free-standing (011) slab of nonpolar orthorhombic (Pbcn) HfO2 with 3 cation layers, indexed with a = 4.9 Å, b = 5.7 Å, c = 5.2 Å, no adsorbates by HSE06 on r²SCAN+rVV10 geometries (remark: not checked against measurements; the film left that phase as it relaxed, and what it became depends on the search) → slab energy in excess of the bulk crystal divided by the total area of both surfaces 1.463 J m-2, E − E(bulk monoclinic P21/c) 1217.6 meV per cation, abs. face-to-face vacuum-level offset 0.00 eV
c-ZrO2 (110) slab in vacuum (Fm-3m, 8 cation layers), surface loading of 3 H2O for every 36 Å² of each face by one-shot HSE06 on r²SCAN+rVV10 orbitals and geometries (remark: not checked against measurements; the film left that phase as it relaxed, and what it became depends on the search) → slab energy in excess of the bulk crystal and free H2O at 0 K, divided by the total area of both surfaces -0.483 J m-2, E − E_ref (ref.: bulk monoclinic P21/c with isolated H2O at 0 K) 36.8 meV per cation